compound	space group	case	theory	formation energy with respect to competing phases (LDA) [meV per atom]
Li2NdAgBi	P4/nmm	compare: mixture	LDA against the same mixture	13
Ba2SrC6F5	No. 187	compare: mixture	LDA against the same mixture relaxed again	30
Sr3Nb3Mo4S14F3	No. 1	compare: mixture	LDA against the same mixture relaxed again	24
RbK4Li2Te2	No. 62	compare: mixture	LDA against the same mixture relaxed again	30
V2SnC MAX phase	No. 194	compare: mixture	LDA against the same mixture relaxed again	-26
In3S4	Fd-3m	compare: mixture	LDA against the same mixture relaxed again	40
CuZnS2	No. 160	compare: mixture	LDA against the same mixture relaxed again	45
Hf4CN3	No. 166	compare: mixture	LDA against the same mixture relaxed again	13
Li2AuTaTe4	No. 111	compare: mixture	LDA against the same mixture relaxed again	104
SmPd2Bi	No. 225	compare: mixture	LDA against the same mixture	103